Simulation summary

1. clean (001) face of HfO2 in the monoclinic phase, surface Hf atom (bonded to 5 O, and to Cl of the adsorbate; 0.9 Å below the adsorbate-free surface's top heavy atom) beside intact adsorbed TaCl5, at a coverage of 0.95/nm²: PBEsol ΔSCF on r²SCAN+rVV10 geometries (remark: its lab check passed, but had no case like this; the surface is metastable, as it has a lower form; its calibration, in a metal, may not carry over; at best metastable, as a reacted form is lower; less sure for a transition metal in a compound) Hf 4f7/2 BE (vs. E_vac of the adsorbate-free surface, one-point calibration to experiment) 21.67 eV